| crystal | space group | case | functional | remark | result |
|---|---|---|---|---|---|
| rhombohedral MgCdZn2S4 | R3m | +1.5% biaxial strain in the (0001) plane | HSE06 | - | computed band gap 2.79 eV |
| CsCl-type plutonium monoselenide | - | - | PBEsol | - | density of states within about 0.2 eV of the Fermi level 2.015 states/eV per atom; mean Fermi velocity 0.977 10⁵ m/s; spin polarisation near the Fermi level 91.42 %; shear modulus (Hill average) 46.02 GPa; Young's modulus (Hill average) 117.3 GPa; elastic constant C11 146.5 GPa |
| monoclinic C21H12OTe2 | P2/c | - | rVV10 | doubtful: the cells may differ in a second way, such as a distortion that only some of them made, so their differences needn't come from the stated change | volume 11.3 Å³/atom |
| hexagonal Y3IrCuNiAl3 | P-62m | - | HSE06 | doubtful: it includes the strain energy of another functional's geometry | energy of formation -0.72 eV/atom |
| double perovskite tricalcium tungstate | - | +2.4% uniaxial strain along [100], other dimensions held | HSE06 | - | computed smallest direct gap 4.773 eV; median energy of the optical transitions 9.450 eV |
| Hf5S6Te4 | P3m1 | - | mBEEF | - | density of states within about 0.4 eV of the Fermi level 0.216 states/eV per atom |
| rhombohedral Gd6TaO12 | R-3 | - | MACE-MPA-0 (machine-learned potential) | - | bulk modulus 146 GPa |
| cubic Ta2MoOs | Fm-3m | - | r2SCAN | - | lattice constant a 6.384 Å; density 16.55 g/cm³; mean distance to the nearest neighbour 2.764 Å; shortest distance from Os to its first shell of neighbours 2.764 Å; longest distance from Os to its first shell of neighbours 2.764 Å |